Simulation summary

Ni$_{2}$Al$_{3}$ (P$\bar{3}$m1, #164), exactly stoichiometric by PBEsol + transition-state theory with r2SCAN vibrations (remark: the same calculation in r2SCAN missed its lab check on diffusion in compounds; leaves out a mechanism that could be faster; a lower path may exist) => activation energy for net-transport (non-tracer) diffusion of Ni along the c axis at 300 °C 3.33 eV, base-10 logarithm of the net-transport diffusion coefficient of nickel along [001], as distinct from its tracer value, in cm²/s at 100 °C -45.5, base-10 logarithm of the net-transport diffusion coefficient of nickel along [001], as distinct from its tracer value, in cm²/s at 300 °C -29.8, base-10 logarithm of the net-transport diffusion coefficient of nickel along [001], as distinct from its tracer value, in cm²/s at 400 °C -25.4
clean C54-TiSi$_{2}$(001), surface Ti atom (bonded to 8 Si, and to Br of the adsorbate; 0.1 Å above the adsorbate-free surface's top heavy atom) beside reacted HBr (split into Br (on Ti) and H (on Si and Ti)), surface concentration Γ = 0.64 nm⁻² by PBEsol ΔSCF on r2SCAN+rVV10 geometries (remark: its lab check passed, but had no case like this; the thin slab distorts; the surface is metastable, as it has a lower form; its calibration, in a metal, may not carry over; other products may be lower) => Fermi-referenced Ti 2p3/2 XPS binding energy calibrated to a single measured peak 454.16 eV
RuAl (Pm-3m), (111) surface, outer planes as cut: Al/Ru/Al/Ru at depths of 0.0/0.9/1.7/2.6 Å by rev-vdW-DF2 (remark: not checked against measurements) => work function Φ 4.67 eV
Pca2_1 HfO$_{2}$ (001) slab in vacuum (8 cation layers), bulk polarization along c, both surfaces with 2 H$_{2}$O adsorbed apiece per 26 Å² cell, surface polarity assigned as cleaved by r2SCAN+rVV10 (remark: not checked against measurements; the film left that phase as it relaxed, and what it became depends on the search) => layer-averaged cation Bader charge (cation layer 7, numbered from the positive face of the polarisation) 2.65 e, layer-averaged cation Bader charge (cation layer 8, numbered from the positive face of the polarisation) 2.67 e
BN (F-43m), H on N's site, charge +1, 1 unpaired electron, no free-carrier scattering, 1e20 defects/cm³ by HSE06 (partly with r2SCAN force constants) + T-matrix and Boltzmann transport (remark: the same calculation in r2SCAN missed its lab check on dopants that give free carriers; the defect's scattering is probably a little low; leaves out scattering by the defect's spin or reorientation; from a small supercell, whose images affect the defect strongly) => mean phonon-defect scattering rate at 3 THz (force-constant perturbation only) 1.6 ns⁻¹, mean phonon-defect scattering rate at 4 THz (force-constant perturbation only) 9.7 ns⁻¹, mean phonon-defect scattering rate at 6 THz (force-constant perturbation only) 410 ns⁻¹, mean phonon-defect scattering rate at 8 THz (force-constant perturbation only) 47 ns⁻¹, mean phonon-defect scattering rate at 12 THz (force-constant perturbation only) 220 ns⁻¹, mean phonon-defect scattering rate at 16 THz (force-constant perturbation only) 160 ns⁻¹
the gas-phase reaction GaMe2(OSiH3) → GaMe(OSiH3) + Me by a collision-limit estimate on PBE0-D3(BJ) (remark: not checked against measurements) => log10 of the upper limit to the high-pressure-limit rate constant (s⁻¹) at 200 °C -15.7, log10 of the upper limit to the high-pressure-limit rate constant (s⁻¹) at 300 °C -9.8, log10 of the upper limit to the high-pressure-limit rate constant (s⁻¹) at 400 °C -5.7
gas-phase reaction GaH2(vinyl) → GaH + C2H4 by r2SCAN-D4//PBE0-D3(BJ) (remark: not checked against measurements) => single-step enthalpy barrier at 298 K 235.0 kJ mol⁻¹
amorphous SiO$_{2}$ with 4.1 OH groups/nm², Cl atom (bonded to Ta; Cl-Ta 2.26 Å) of intact adsorbed TaCl5, surface concentration Γ = 0.69 nm⁻² by r2SCAN ΔSCF on r2SCAN+rVV10 geometries (remark: its lab check passed, but had no case like this; one small patch, and a learned potential made the glass; the surface is metastable, as it has a lower form) => Cl 2p3/2 XPS peak position on a binding-energy scale zeroed at the adsorbate-free surface's vacuum level and calibrated with one measured line 205.06 eV